Computed values

HISS gives Fe7InN2 (space group Fm-3m, no. 225) (+1.5% biaxial strain in the (001) plane) a computed E_g of 0.00 eV.

DFT (LDA) gives CaIrO3 (space group P6322, no. 182) (+0.5% biaxial strain in the (0001) plane) a mean density of states in a window of roughly ±0.2 eV centred on E_F of 0.550 states/eV per atom.

mBJ gives Sn3P4 (space group P-43m, no. 215) (-0.8% biaxial strain in the (111) plane) an electron band mass of 0.35 m_e.

RPA@r2SCAN predicts that NaAlAsH (space group P63mc, no. 186) (remark: doubtful: it includes the strain energy of another functional's geometry) has an E_f of -0.58 eV/atom.